formula  space group  case  functional  result
ZrAgNS  Pmn2_1  -  r²SCAN  volume per atom 18 Å³/atom
VLu2O5  C2/m  -  r2SCAN+U  volume per atom 12 Å³/atom
TiAgLi4Si2O9  P4mm  -  HSE06  calculated minimum vertical gap between the valence and conduction bands 2.33 eV; ρ 3.42 g cm⁻³; formation energy ΔEcp relative to the most competing phases 79 meV atom⁻¹
Sn6Fe3Ge  C2/m  double counting: fixed, bands: r2scan, kelvin: 600  r2SCAN+DMFT at 600 K with a fixed double counting, paramagnetic  DMFT spectral gap in the paramagnetic state 0.0 eV; maximum single-axis long-lived local moment of the paramagnetic phase from DMFT 1.00 Bohr magnetons; largest DMFT instantaneous local moment m_inst along the spin quantisation axis 1.96 Bohr magnetons